Computed values

When NbBr5 adsorbed on Si-terminated NbSi2(10-12) precovered with 7.8 Cl per nm² (in-plane cell area 1.53 nm²) is calculated with r2SCAN+rVV10//rev-vdW-DF2 (remark: the same calculation in rev-vdW-DF2 missed its lab check on clean surfaces; the surface itself rearranges; an adsorbed state may be short-lived; the layer has a lower arrangement that the search missed), the adsorption energy E_ads (negative = bound) is -0.54 eV.
When atomic F adsorbed on Al-terminated RuAl(100) precovered with 14.9 F per nm² (1.07 nm² cell) is calculated with rev-vdW-DF2 (remark: this method missed its lab check on clean surfaces; the surface itself rearranges; the layer rearranges into a higher form than its reference, and a lower one may exist), the adsorption energy E_ads (negative = bound) is -4.80 eV and the change in E_ads with respect to the pristine surface (positive = less strongly bound) is 1.13 eV.